With DD-r²SCAN, we obtain for a complex of N at the O position and S at the O position (N_O–S_O) in alpha-quartz silicon dioxide (in its lowest form at each charge) (remark: the supercell may bias an open shell's anisotropy; not checked against measurements) a P_min (q = 0), lowest principal value of the elastic dipole tensor Pij (P > 0 for expansion) of 1.8 eV, an intermediate principal elastic dipole component, charge 0 (sign convention: positive = expansive) of 3.6 eV and a highest principal component of the elastic dipole tensor, P_max (charge state 0, positive for expansion of the host) of 9.6 eV. With binary-encounter-Bethe (BEB) theory on G0W0 levels//ωB97X-D3(BJ), we obtain for gaseous VCl4 (name: vanadium tetrachloride) (remark: not checked against measurements) a maximum total electron-impact ionization cross section of 16.6 Å² and an electron ionization (EI) cross-section peak energy of 72 eV.